Al(CH3)2* fragmentation step giving Al(CH3)* + CH3* on an Al3Sc(111) slab with an Al/Sc mixed termination by optB88-vdW//rev-vdW-DF2 (remark: the same calculation in rev-vdW-DF2 missed its lab check) → activation energy (Ea) relative to the adsorbed reactant state 0.87 eV
the reaction cyclo[C(CH(CH3)2)CH2CH2C(CH3)CHCH]* → cyclo[C(CH(CH3)2)CHCH2C(CH3)CHCH]* + H* on Ru(10-11) by r²SCAN+rVV10//rev-vdW-DF2 (remark: the same calculation in rev-vdW-DF2 missed its lab check; the top lies below the separated reactants or products) → activation energy (Ea) relative to the adsorbed reactant state -0.03 eV, transition-state energy relative to the gas-phase reactant -3.44 eV
CH2CHCHCO(a) → CHCHCHCO(a) + H(a) on the Rh(211) facet by optB88-vdW//rev-vdW-DF2 (remark: the same calculation in rev-vdW-DF2 missed its lab check) → activation energy (Ea) relative to the adsorbed reactant state 0.71 eV, transition-state energy relative to the gas-phase reactant -2.35 eV
splitting of chemisorbed CH2OH into adsorbed HCHO and a hydrogen adatom on Si-terminated NbSi2(10-12) by rev-vdW-DF2 (remark: this method missed its lab check) → activation energy (Ea) relative to the adsorbed reactant state 0.77 eV
CH3CH2CH2CH* dissociation to CH3CH2CH2C* + H* on the NiSi(111) surface exposing both Ni and Si by RPBE//rev-vdW-DF2 → activation energy (Ea) relative to the adsorbed reactant state 1.22 eV
NHN(a) → NH(a) + N(a) on the Ni(111) facet by optB88-vdW//rev-vdW-DF2 (remark: the same calculation in rev-vdW-DF2 missed its lab check) → activation energy (Ea) relative to the adsorbed reactant state 0.66 eV
the reaction SiBr2Cl2* → SiBr2Cl* + Cl* on Si/Ti-terminated C54-TiSi2(131) (axes a < b < c) by rev-vdW-DF2 (remark: this method missed its lab check; it probably has a faster way to split) → activation energy (Ea) relative to the adsorbed reactant state 0.03 eV, transition-state energy relative to the gas-phase reactant -0.85 eV
surface decomposition of CCCHCCF* to CCCHCC* + F* on the Al termination of θ-CuAl2(001) by RPBE//rev-vdW-DF2 → activation energy (Ea) relative to the adsorbed reactant state 0.46 eV
reaction AlH(iPr-amd)* → AlH* + iPr-amd* on Al/Ni-terminated NiAl(110), iPr-amd: N,N'-diisopropylacetamidinate by RPBE//rev-vdW-DF2 (remark: the saddle has no imaginary mode on a rigid slab) → activation energy (Ea) relative to the adsorbed reactant state 2.51 eV
CH4(a) → CH3(a) + H(a) on the Ir(111) facet by rev-vdW-DF2 (remark: this method missed its lab check) → activation energy (Ea) relative to the adsorbed reactant state 0.58 eV, transition-state energy relative to the gas-phase reactant 0.45 eV
HCO(a) → CO(a) + H(a) on the Mo(110) facet by r²SCAN+rVV10//rev-vdW-DF2 (remark: the same calculation in rev-vdW-DF2 missed its lab check) → activation energy (Ea) relative to the adsorbed reactant state 0.69 eV
Mo(NH2)(HF)F5* dissociation to Mo(NH2)F5* + HF* on β-Mo2N(001) (Mo/N termination) by rev-vdW-DF2 (remark: this method missed its lab check) → activation energy (Ea) relative to the adsorbed reactant state 0.10 eV
the reaction SiCl2OC(CH3)(CHC(CH3)(O))* → acac* + SiCl2* on Ru/Si-terminated CsCl-type RuSi(110), acac: acetylacetonate by RPBE//rev-vdW-DF2 → activation energy (Ea) relative to the adsorbed reactant state 1.09 eV
reaction Ta(HN(CH3)2)(N(CH3)2)2N* → Ta(N(CH3)2)2N* + HN(CH3)2* on N-terminated ε-TaN(10-11) by r²SCAN+rVV10//rev-vdW-DF2 (remark: the same calculation in rev-vdW-DF2 missed its lab check) → activation energy (Ea) relative to the adsorbed reactant state 0.86 eV
the reaction AlH(acac)* → Al(acac)* + H* on Cu(111), acac: acetylacetonate by r²SCAN+rVV10//rev-vdW-DF2 (remark: the same calculation in rev-vdW-DF2 missed its lab check) → activation energy (Ea) relative to the adsorbed reactant state 0.23 eV
SiI3CH3(a) → SiI2CH3(a) + I(a) on the Si-terminated (112) face of the tetragonal polymorph of MoSi2 by optB88-vdW//rev-vdW-DF2 (remark: the same calculation in rev-vdW-DF2 missed its lab check) → activation energy (Ea) relative to the adsorbed reactant state 0.31 eV, transition-state energy relative to the gas-phase reactant -0.58 eV
CHCHC* dissociation into C2H2* and C* on Pt(111) by optB88-vdW//rev-vdW-DF2 (remark: the same calculation in rev-vdW-DF2 missed its lab check) → activation energy (Ea) relative to the adsorbed reactant state 1.28 eV
splitting of chemisorbed AlHF2 into adsorbed AlHF and a fluorine adatom on Al-terminated Al3Ti(110) by rev-vdW-DF2 (remark: this method missed its lab check) → activation energy (Ea) relative to the adsorbed reactant state 0.62 eV, transition-state energy relative to the gas-phase reactant -1.24 eV
CH3CH2CH2CH2(a) → CH3CH2CH2CH(a) + H(a) on the W(110) facet by rev-vdW-DF2 (remark: this method missed its lab check) → activation energy (Ea) relative to the adsorbed reactant state 0.44 eV
AlCl3F* dissociation to AlCl3* + F* on the IrAl(110) surface exposing both Al and Ir by RPBE//rev-vdW-DF2 (remark: a lower path, on which other bonds change too, may exist; only an estimate, as no saddle converged) → activation energy (Ea) relative to the adsorbed reactant state 1.14 eV
reaction Al(N(CH3)2)2(CH3O)* → Al(N(CH3)2)(CH3O)* + N(CH3)2* on Al-terminated Al3Ta(110) by RPBE//rev-vdW-DF2 → activation energy (Ea) relative to the adsorbed reactant state 0.80 eV, transition-state energy relative to the gas-phase reactant -0.91 eV
reaction Ir(EtCp)(cod)* → Ir(cyclo[CCH2CH2CHCHCH2CH2CH])(EtCp)* + H* on Si-terminated IrSi(011) (axes b < a < c), cod: 1,5-cyclooctadiene by rev-vdW-DF2 (remark: this method missed its lab check; the barrier may be too low, as DFT didn't follow the whole path; the barrier may be far too high, as the path may not begin at the reactant's lowest pose) → activation energy (Ea) relative to the adsorbed reactant state 0.32 eV, transition-state energy relative to the gas-phase reactant -1.06 eV
surface reaction SiH3N(CH3)2_ads → N(CH3)2_ads + SiH3_ads on NiSi2(111), Si termination by rev-vdW-DF2 (remark: this method missed its lab check; only an estimate, as no saddle converged) → activation energy (Ea) relative to the adsorbed reactant state 0.41 eV, transition-state energy relative to the gas-phase reactant -0.52 eV
AlH2(CH2CHCH2)* dissociation to AlH(CH2CHCH2)* + H* on the CoAl(110) surface exposing both Al and Co by optB88-vdW//rev-vdW-DF2 (remark: the same calculation in rev-vdW-DF2 missed its lab check) → activation energy (Ea) relative to the adsorbed reactant state 0.02 eV, transition-state energy relative to the gas-phase reactant -3.43 eV
elementary step *SiI3OC(CH3)(CHC(CH3)(O)) → *SiI2OC(CH3)(CHC(CH3)(O)) + *I on the Si termination of PtSi(011) (cell axes b < a < c) by RPBE//rev-vdW-DF2 (remark: a lower, chelated state may have been missed; the barrier may be too low, as DFT didn't follow the whole path) → activation energy (Ea) relative to the adsorbed reactant state 0.08 eV
H2O(ads) → OH(ads) + H(ads) on Ni-terminated δ-Ni2Si(100) (axes b < a < c) by r²SCAN+rVV10//rev-vdW-DF2 (remark: the same calculation in rev-vdW-DF2 missed its lab check) → activation energy (Ea) relative to the adsorbed reactant state 1.14 eV, transition-state energy relative to the gas-phase reactant 0.33 eV